{"formula": "Hf2TiS6", "sg": "C2/m", "case": "ultrathin sheet, 1L", "xc": "PBE+D3(BJ)", "hole mass (harmonic mean over directions) [m_e]": 0.222}
{"formula": "Ga2TeSe", "sg": "R3m", "case": "sheet, 3 layers", "xc": "DFT-PBE", "hole mass (harmonic mean over directions) [m_e]": 1.188}
{"formula": "In4Se3S", "sg": "Cm", "case": "ultrathin sheet, 2 monolayers", "xc": "r2SCAN+D3(BJ)", "remark": "doubtful", "hole mass (harmonic mean over directions) [m_e]": 3.260}
{"formula": "gamma-GaSe", "xc": "GLLB-SC", "hole mass (harmonic mean over directions) [m_e]": 0.329, "experiment": "GaSe (phase not stated): hole mass = 0.5 m_e (density-of-states, approximate value, p-type, Hall constant)"}
{"formula": "La3LuO6", "sg": "Cm", "xc": "DFT-r2SCAN", "remark": "doubtful", "hole mass (harmonic mean over directions) [m_e]": 2.807}
{"formula": "Cs3RbBa4I12", "sg": "Pm", "xc": "vdW-DF-C09", "hole mass (harmonic mean over directions) [m_e]": 1.060}
{"formula": "1T-SnSe2", "case": "ultrathin sheet, 4 monolayers", "xc": "MS2", "hole mass (harmonic mean over directions) [m_e]": 0.437}
{"formula": "Al3InP2AsSb", "sg": "Pmm2", "xc": "BLYP", "hole mass (harmonic mean over directions) [m_e]": 0.191, "energy of mixing from In4P2AsSb and Al4P2AsSb in the Pmm2 structure [meV/atom]": 10.29}